First-principles data

BaMgCoF6 (C2/c), (112) surface, ending in 4 F over MgCo
functional: r2SCAN+U
computed surface band gap: 3.84 eV

(010) monoclinic MgH₂Se₂O₈ surface (P2₁/c), half a plane of O termination above Se, O, half a plane of O, O, H, Mg, H, O, 2 O, O, Se, Se, O, 2 O and O
functional: r2SCAN
computed surface band gap: 3.47 eV

(100) cubic ordered GaSb₀.₂₅As₀.₇₅ surface (P4̄3m), half a plane of As termination above 2 Ga
functional: r2SCAN+rVV10
computed surface band gap: 0.46 eV

(112̄0) trigonal InGaVF₆ surface (P312), F termination above F, F and InGaV
functional: r2SCAN+U
computed surface band gap: 2.22 eV

(112̄0) hexagonal Cs₂NaC₆N₉ surface (P6₃/m), N termination above N, 4 C (out of C₄N₄), 4 N (out of C₄N₄) and N
functional: r2SCAN
computed surface band gap: 4.27 eV

(110) orthorhombic AgCu₂PS₄ surface (Pmn2₁), AgS termination above CuS
functional: r2SCAN
computed surface band gap: 1.52 eV

(100) tetragonal EuCuTeF surface (P4/nmm), EuCuTeF termination above EuCuTeF
functional: r2SCAN
computed surface band gap: 0.59 eV

(110) orthorhombic ordered Cd₀.₇₅Zn₀.₂₅O surface (Pmn2₁), Cd termination above O and Cd
functional: r2SCAN
computed surface band gap: 0.27 eV

(001) tetragonal AgIn₂AsTe₂ surface (I4̄m2), half a plane of Ag termination above Te
functional: r2SCAN+rVV10
computed surface band gap: 0.12 eV

orthorhombic K₂MoOCl₅ (potassium oxopentachloromolybdate(V)) (Pnma), (100) facet, half a plane of O₂Cl₂ termination above Mo, 2 Cl, 2 K, Cl, 2 Cl, Cl, 2 K, 2 Cl, Mo and O₂Cl₂
functional: r2SCAN+rVV10
computed surface band gap: 1.64 eV

(311) cubic potassium hexabromostannate surface, Br (out of KBr₃) termination above KBr₂ (out of KBr₃) and Sn
functional: r2SCAN+rVV10
computed surface band gap: 1.32 eV

(010) orthorhombic ordered Sb₂Se₁.₅S₁.₅ surface (Pmc2₁), S termination above Sb, Se, Se and Sb
functional: r2SCAN+rVV10
computed surface band gap: 1.15 eV